First-principles data

HSE06 hybrid DFT gives Hf incorporated on the Al sublattice paired with N incorporated on the O sublattice in alpha-Al2O3 in R-3c, No. 167 an E_bind (positive = bound) for Fermi level in the middle of the gap of 0.91 eV and an E_bind (positive = bound) for neutral defects of 4.75 eV.